DFT-r2SCAN run on monoclinic HfO2 (No. 14), complex formed by Al incorporated on the Hf sublattice and Ba incorporated on the Hf sublattice (remark: the host may rearrange around Al_Hf–Ba_Hf(-1); the host may rearrange around Ba_Hf(0)) finished: complex binding energy (positive means attraction) for (Al_Hf-Ba_Hf)^{-} from Al_Hf^{-} + Ba_Hf^{0} = 2.03 eV